Simulation summary

formula  symmetry  case  experiment  method  remark  result
PtZn3  I4/mmm  (112) surface plane  -  DFT (r2SCAN)  -  E_vac − EF 4.51 eV
GeP2N4  Pna21  (120) surface plane  -  r2SCAN+rVV10  perhaps lowered by a distortion  specific surface energy 1.38 J m-2
RbZr4O2N3  R3m  -  -  DFT (r2SCAN)  -  density 6.56 g cm⁻³; energy above the lowest-energy combination of other phases 78 meV per atom; cohesive energy per atom 6.57 eV/atom; density of states at the Fermi level 0.22 per eV per atom
Ti2NbN3  P4/nmm  -  -  DFT (r2SCAN)  -  density 6.42 g cm⁻³; energy above the lowest-energy combination of other phases 80 meV per atom; cohesive energy per atom 6.68 eV/atom; density of states at the Fermi level 0.46 per eV per atom
Cu4CdFeIn2Te8  P-4  -  -  DFT (r2SCAN)  -  K0 50 GPa
LiLa2CuO2Se2  P4/nmm  -  -  DFT (r2SCAN)  -  ΔEf -2.46 eV/atom
TmTaC2  Pnma  -  -  DFT (r2SCAN)  4f moments left out  magnetization M 0.00 μ_B/atom
ErBeAl  P63mc  -  -  a learned potential, on a structure that the potential relaxed and DFT didn't  -  MLIP-relaxed volume (no DFT relaxation) 18.17 Å³/atom; E_f (MLIP energy and geometry, not DFT-relaxed) -0.308 eV/atom; MLIP energy above competing phases (MLIP-relaxed structure, no DFT relaxation) 55 meV per atom
Mg2TaN3  C2/m  -  -  hybrid DFT (HSE06)  -  magnetization M 0.00 μ_B/atom
KGdHfO4  Pbcm  -  -  hybrid DFT (HSE06)  -  computed direct band gap 5.57 eV
W2ReRh3  P2/c  -  -  DFT (r2SCAN)  -  density 16.56 g cm⁻³; energy above the lowest-energy combination of other phases 17 meV per atom; cohesive energy per atom 6.83 eV/atom; density of states at the Fermi level 0.54 per eV per atom
orthorhombic BeSiN2  Pna21  (210) surface  -  DFT (r2SCAN)  may be polar  specific surface energy 2.77 J m-2
TiO2(B)  -  -  TiO2 (phase not stated): shear modulus = 112 GPa (298 K, isotropic average from single-crystal elastic constants); TiO2 (tetragonal): Young's modulus = 280 GPa  DFT (r2SCAN)  -  elastic shear modulus 68 GPa; Young's modulus (Y) 182 GPa
HgZnGa3As3Se2  Cc  -  -  DFT (r2SCAN)  -  hydrogenic donor ionization energy ED 4.3 meV; effective donor Bohr radius aD 122.5 angstrom; static relative permittivity εr screening a point charge 13.8
K2Ir3Ge3  Cmcm  -  -  DFT (r2SCAN)  -  volume 22.8 Å³/atom
CuVO4  Pbcn  -  -  r2SCAN+U  -  magnetization M 0.00 μ_B/atom
BaSr(TeO3)2  P21  (001) surface plane  -  r2SCAN+rVV10  -  semilocal IP 5.59 eV; semilocal electron affinity χ = E_vac − EC 1.49 eV
La2WO6  I41/acd  -  -  hybrid DFT (HSE06)  -  magnetization M 0.00 μ_B/atom
Ba3VO5  P4/mmm  -  -  DFT (r2SCAN)  -  volume 16.5 Å³/atom
BaLu2S4  Pnma  (100) surface plane  -  r2SCAN+rVV10  -  ionization energy 3.59 eV
CuGe7V8O32  Cm  -  -  hybrid DFT (HSE06)  -  volume 9.6 Å³/atom
Ga4(OH)8Cl3F  P1  -  -  DFT (r2SCAN)  -  magnetization M 0.00 μ_B/atom
La2YThN4  R-3m  -  -  DFT-PBEsol  -  elastic shear modulus 81 GPa; Young's modulus (Y) 205 GPa
CaLaCoCuGe2N2  Pmm2  -  -  DFT (r2SCAN)  -  ΔEf -0.71 eV/atom
Eu2Pd3Ag14  R-3m  (01-11) surface plane  -  DFT (r2SCAN)  -  specific surface energy 0.99 J m-2
BaZr8Te9  P-6m2  -  -  DFT (r2SCAN)  the magnetic order is undecided  largest atom-resolved magnetic moment 0.10 μ_B; saturation magnetisation μ_0M_s 0.01 T; spin polarization ratio at the Fermi energy (absolute value) 48 %
Be4ZrN4  C2/c  -  -  hybrid DFT (HSE06)  -  valence band complexity factor Nv*K* from HSE06 1.4; smallest eigenvalue of the HSE06 hole effective mass tensor 0.33 m_0; HSE06 hole effective mass along the heaviest direction 2.26 m_0; minimum vertical separation between the two highest valence bands near the VBM (HSE06) 0.27 eV; assured hole Fermi surface complexity factor (HSE06) 1.4; assured hole DOS mass mdh calculated with the HSE06 hybrid functional 0.87 m_0
EuAg2NiC16N12  Pm  -  -  r2SCAN+rVV10  the magnetic order is undecided  largest atom-resolved magnetic moment 6.65 μ_B; saturation magnetisation μ_0M_s 0.18 T; FM stabilisation energy against the most favourable competing order 0.0 meV per magnetic atom
SrHPO4  P-1  -  -  hybrid DFT (HSE06)  -  computed band gap 7.16 eV
Pd6InBi11  Cm  -  -  DFT (r2SCAN)  -  elastic shear modulus 18 GPa; Young's modulus (Y) 50 GPa
Te16SeO47  C2  -  -  r2SCANh  -  ΔEf -0.84 eV/atom
Ir4B5  P63/mmc  -  -  DFT (r2SCAN)  -  magnetization M 0.00 μ_B/atom